DFT results

When the surface reaction Zn(C2H5)2(ads) → Zn(C2H5)(ads) + C2H5(ads) on Ir(111) at an initial C2H5 coverage of 4.8 nm⁻² (1.03 nm² of surface per periodic cell) is calculated with RPBE//rev-vdW-DF2 (remark: it may split as it lands; the reactant is unbound in this method, so this means little), the activation barrier from the adsorbed reactant is 0.16 eV.
When the reaction CHOH* → COH* + H* on Mo/Si-terminated tetragonal MoSi2(110) is calculated with r2SCAN+rVV10//rev-vdW-DF2 (remark: the same calculation in rev-vdW-DF2 missed its lab check), the activation barrier from the adsorbed reactant is 0.38 eV.
We ran optB88-vdW//rev-vdW-DF2 on the reaction HfH(cyclo[CCHCHCHCH])* → HfH* + cyclo[CCHCHCHCH]* on Hf/N-terminated HfN(100) (remark: the same calculation in rev-vdW-DF2 missed its lab check; DFT didn't follow the whole path) and found that its activation barrier from the adsorbed reactant is 2.14 eV.
When O elimination from adsorbed MoO2(acac)2, giving MoO(acac)2* and O*, on Mo(321) at an Si precoverage of 5.4 nm⁻² (1.67 nm² cell, acac: acetylacetonate) is calculated with r2SCAN+rVV10//rev-vdW-DF2 (remark: the same calculation in rev-vdW-DF2 missed its lab check on clean surfaces' barriers), the activation barrier from the adsorbed reactant is 0.17 eV and the energy of the transition state relative to the gas-phase reactant is -4.33 eV.
When CH3CH(CH3)NCH* dissociation to CH3C(CH3)NCH* and H* on NiSi(010) with mixed Ni/Si termination (indexed with b < a < c) is calculated with optB88-vdW//rev-vdW-DF2 (remark: the same calculation in rev-vdW-DF2 missed its lab check), the activation barrier from the adsorbed reactant is 0.62 eV.
When the reaction cyclo[CH2CH2CHCHCH]* → CpH* + H* on Al-terminated Ni2Al3(10-11) is calculated with rev-vdW-DF2 (remark: this method missed its lab check), the activation barrier from the adsorbed reactant is 1.11 eV.
When the elementary step CH3OH* → CH3* + OH* on RuAl(110) with mixed Al/Ru termination is calculated with rev-vdW-DF2 (remark: this method missed its lab check; the path may rise further; only an estimate, as no saddle converged), the activation barrier from the adsorbed reactant is 0.68 eV and the energy of the transition state relative to the gas-phase reactant is -0.01 eV.
When the reaction Ru(CH2CHCHCH2)(PhEt)* → Ru(cyclo[C(CHCH3)CHCHCHCHCH])(CH2CHCHCH2)* + H* on Ru(0001) precovered with 5.0 O per nm² (1.59 nm² cell, PhEt: ethylbenzene) is calculated with optB88-vdW//rev-vdW-DF2 (remark: the same calculation in rev-vdW-DF2 missed its lab check on clean surfaces' barriers; a pose with a barely broken bond is lower; an adsorbed state may be short-lived), the activation barrier from the adsorbed reactant is 0.42 eV.